Compound & Space group & System & Method & Remark & Result \\
\hline
monoclinic Rh2Ga5 & C2/c & (001) slab, 7.1 Å slab & DFT (r2SCAN) & doubtful: it includes the strain energy of another functional's geometry & surface formation energy 0.99 J/m² \\
CsNaTlSb & R3m & - & PET-MAD-S 1.6 (machine-learned potential) & - & average volume per atom 39.2 A^3/atom \\
orthorhombic YNiAl2 & Cmmm & - & DFT-PBEsol & - & formation energy per atom -0.59 eV/atom \\
TaMo5 & P-3m1 & (10-10) surface, 7.7 Å film & hybrid DFT (HSE06) & - & calculated band-gap energy 0.00 eV \\
orthorhombic TiCuAl & Amm2 & neutral antisite Cu on the Ti sublattice (next to 5 Al, 7 Cu and 4 Ti), 36-atom supercell, elemental reference states & MACE-MPA-0 (machine-learned potential) & - & energy of formation 0.77 eV \\
cubic RuPtP & F-43m & (110) slab, 3.9 Å slab & DFT-PBEsol & - & E_vac − EF 5.15 eV \\
orthorhombic inverse perovskite Sr3SiO & - & Si-site As, 1 out of 8 & hybrid DFT (HSE06) & doubtful & total spin magnetic moment of the cell 1 μ_B \\
Ti7Co6 & R-3m & - & DFT (r2SCAN) & - & density of states within about 0.4 eV of the Fermi energy 1.033 states/eV per atom \\
Zr2TiAl & Fm-3m & Ta substituting for Zr, 1 in 16 & DFT (r2SCAN) & - & density of states within about 0.4 eV of the Fermi energy 0.738 states/eV per atom; spin polarisation in the vicinity of the Fermi level -10.94 %; highest spin moment of any atom 1.775 μ_B \\
chalcopyrite silver indium ditelluride & - & Ag-site Hf, 1 out of 10 & DFT (r2SCAN) & doubtful: the moment doesn't fit the electron count, so bands are partly filled on this k-mesh & total spin magnetic moment of the cell 2.245 μ_B; highest spin moment of any atom 0.796 μ_B \\
tetragonal ordered YGa0.2Al0.8 & P4/mmm & (110) slab, 5.0 Å slab & hybrid DFT (HSE06) & - & density of states within about 0.2 eV of the Fermi energy 0.588 states/eV per atom \\
triclinic K3ScH5F & P1 & - & hybrid DFT (HSE06) & - & electron effective mass m* 0.97 m_0 \\